Computed values

Q: What does r2SCAN+rVV10 give for K3HoBi2Se6 (space group C2/m, monoclinic) (remark: 4f levels left out)?
A: The hull distance is 0.0 meV/atom, the calculated density is 5.53 g/cm3 and the DFT+SOC formation energy is -1.258 eV atom⁻¹.